## Pb₂O₃ (P2₁/c), +1% uniaxial strain parallel to [100]
DFT (LDA) results
calculated smallest direct gap: 1.162 eV

## In₃Hg₃As₂PSe₃ (Cm), (010) plane strained biaxially by +1.5%
DFT-HSE06 results
calculated smallest direct gap: 0.213 eV
energy relative to the unstrained cell: 5.468 meV/atom
mean in-plane stress, positive in tension: 1.942 GPa

## GaAgP₂Se₅S (P1)
RS-DDH results
calculated smallest direct gap: 1.740 eV

## AlInO₃ (R3m), (112̄0) plane strained biaxially by -3.6%
r2SCAN0 results
calculated smallest direct gap: 5.533 eV

## ZnYCsSe₃ (Cmcm), using the CsYCdSe₃ cell parameters
r2SCAN50 results
calculated smallest direct gap: 5.670 eV
expt.: unstrained ZnYCsSe3 (orthorhombic, Cmcm): optical gap 2.41 eV ((010) face)

## ordered Hf₀.₇₅Ti₀.₂₅S₂ (C2/m)
GW (G₀W₀@r2SCAN) results
calculated smallest direct gap: 1.108 eV

## YSc2InN4 (P4mm), +0.75% biaxial strain in the (001) plane
DFT (LDA) results
calculated smallest direct gap: 0.309 eV

## SnCdCu₂Se₃S (Cm)
HSE03 results
calculated smallest direct gap: 0.630 eV

## PtSeSO₈ (Cm), (010) plane strained biaxially by -0.8%
HSE06+D3(BJ) results
calculated smallest direct gap: 3.717 eV

## ordered TiSi₀.₅Ge₁.₅ (P3m1), using the Sn₂SiGe₃ cell parameters
DFT-HSE06 results
calculated smallest direct gap: 1.002 eV

## Mg2In2O5 (R3m), +1.5% uniaxial strain along [0001]
TASK results
calculated smallest direct gap: 3.229 eV

## AlB₂N₃ (Cm), -1% uniaxial strain parallel to [100]
DFT (LDA) results
calculated smallest direct gap: 3.231 eV